When CCrSi2TcY2 [Cm] is calculated with DFT-r2SCAN, the band centre from the Fermi level (filled shells, Si 3p) is -3.12 eV, the electrons per atom (filled shells, C 2p) is 3.2 and the band centre from the Fermi level (filled shells, C 2p) is -3.57 eV. We ran DFT-HSE06 on CdF8Hg2 [P-1] and found that its sizes of the largest moments within atomic spheres (Hg) is 0.35 μB and its sizes of the largest moments within atomic spheres (F) is 0.17 μB.